First-principles data

Task: estimate the HSEsol result for Rb4H2O2BrCl in Pm.
Answer: energy of mixing ΔE<sub>mix</sub> (reference states: Rb<sub>2</sub>HOBr and Rb<sub>2</sub>HOCl, both in space group P21/m) 1.99 meV per atom